Simulation summary

orthorhombic WFe3 (Cmcm) by PET-OMat-S (machine-learned potential) => Θ_D (elastic) 349.8 K
tetragonal CoIn2 (I4/mcm) by DFT (PBEsol) => Θ_D (elastic) 287.6 K
orthorhombic ordered CaCd0.5Zn0.5S2 (Pmm2) by PET-MAD-S 1.6+D3(BJ) (machine-learned potential) => Θ_D (elastic) 201.3 K
monoclinic LaBr2I (P2_1/m) by DFT (PBEsol) => Θ_D (elastic) 174.2 K
hexagonal La2NiCuAs2 (P-6m2) by DFT (PBEsol) => Θ_D (elastic) 313.0 K
Hf2Ti2PdCu (Cmmm), 1 + 1 superlattice by MACE-MPA-0 (machine-learned potential) => Θ_D (elastic) 269.7 K
ScRuGa (Imma) by DFT (PBEsol) => Θ_D (elastic) 382.2 K
tetragonal ordered Sc0.5In0.5N (P-4m2), (1+1) SL by r2SCAN meta-GGA => Θ_D (elastic) 411.3 K
monoclinic CuPtAl3 (P2/m), (1+1) SL by DFT (PBEsol) => Θ_D (elastic) 429.0 K
trigonal ordered LiTa0.5Nb0.5O2 (P-3m1), (2+2) SL by DFT (PBEsol) => Θ_D (elastic) 594.8 K
orthorhombic ordered AgSbTe0.5Se0.5 (Pmc2_1), (1+1) SL by PET-OMat-S (machine-learned potential) => Θ_D (elastic) 136.0 K
orthorhombic TaNb2Mo3 (Cmmm) by PET-OMat-S (machine-learned potential) => Θ_D (elastic) 301.2 K
orthorhombic Pt5Cd (Cmmm) by SevenNet-0 (machine-learned potential) => Θ_D (elastic) 182.6 K
trigonal LiCoIrSi (P3m1), (3+3) SL by r2SCAN meta-GGA => Θ_D (elastic) 515.9 K
monoclinic Ni2BC (C2/m), (2+2) SL by DFT (PBEsol) => Θ_D (elastic) 555.3 K
hexagonal ScAlTe2 (P-6m2), (2+2) SL by PET-OMat-S (machine-learned potential) => Θ_D (elastic) 252.6 K